Calculated properties

HfZr2MoC4(11-20) in R3m, No. 160, slab thickness = 6.5 Å by HSE06 hybrid DFT -> density of states within about 0.2 eV of the Fermi level 0.258 states/eV per atom
LaZrNi2Ge2(11-20) in P-3m1, No. 164, slab thickness = 4.2 Å by rev-vdW-DF2 -> density of states within about 0.2 eV of the Fermi level 1.017 states/eV per atom
HgBi2 in P-3m1, No. 164 by HISS+SOC -> density of states within about 0.2 eV of the Fermi level 0.339 states/eV per atom
Zr4GeC2S in P-6m2, (11-20) surface, 8.4 Å film by DFT (PBEsol) -> density of states within about 0.2 eV of the Fermi level 0.483 states/eV per atom
Sc3Ru2Co, slab cut parallel to the (110) plane, ~9 Å thick ({110} of the parent cubic lattice), outermost Co replaced by Rh by DFT (PBEsol) -> density of states within about 0.2 eV of the Fermi level 0.924 states/eV per atom
TiHg, slab cut parallel to the (101) plane, ≈14 Å thick, Hg → Ag substitution at the outermost Hg sites by HSE12 -> density of states within about 0.2 eV of the Fermi level 0.372 states/eV per atom, spin polarisation near the Fermi level 19.49 %, largest spin moment on one atom 1.738 μB
Cd2OSe in Cmc21, No. 36 by r2SCAN+D3(BJ)-ATM -> density of states within about 0.2 eV of the Fermi level 0.046 states/eV per atom
Ti6CN3(100) in P21/m, No. 11, slab thickness = 8.0 Å by DFT (PBEsol) -> density of states within about 0.2 eV of the Fermi level 0.518 states/eV per atom